DFT results

* SO2 adsorbed on Si(100)-(2×1), with one Cl on each dimer atom, coverage 0.85 per nm², intact: HSE06-D3//r²SCAN+rVV10 (remark: not checked against measurements; at best metastable, as a reacted form is lower in r2SCAN+rVV10) adsorption energy (negative if bound) -0.20 eV
* EtOH adsorbed on α-quartz SiO2(0001) with 9.7 geminal silanols per nm², molecular adsorption, coverage 0.70 nm⁻²: RPA@PBEsol//r²SCAN+rVV10 (remark: the same calculation in CCSD(T)-corrected RPA+rSE missed its lab check) adsorption energy (negative if bound) -0.50 eV
* acetylacetone (enol) adsorbed on amorphous HfO2 with 6.7 OH per nm², molecular adsorption, coverage 0.84 nm⁻²: rev-vdW-DF2//r²SCAN+rVV10 (remark: not checked against measurements; one small patch, and a learned potential made the glass) adsorption energy (negative if bound) -1.16 eV
* CF₄ on amorphous Al₂O₃ with fluorine at 7.2 per nm², molecular adsorption, coverage 0.90 nm⁻²: RPBE-D3//r²SCAN+rVV10 (remark: not checked against measurements; one small patch, and a learned potential made the glass; the surface is metastable, as it has a lower form) adsorption energy (negative if bound) -0.17 eV
* MoO₂Cl₂ adsorbed on the Mo(110) surface: optB88-vdW//rev-vdW-DF2 (remark: the same calculation in rev-vdW-DF2 missed its lab check) adsorption energy (negative if bound) -4.94 eV, formation energy (against Mo(s), HCl(g), H2O(g) and H2(g)) -5.78 eV
* CF3CHO adsorbed on Ru(0001): r²SCAN+rVV10//rev-vdW-DF2 (remark: the same calculation in rev-vdW-DF2 missed its lab check) adsorption energy (negative if bound) -1.94 eV, formation energy (against H2O(g), CH4(g), HF(g) and H2(g)) 3.23 eV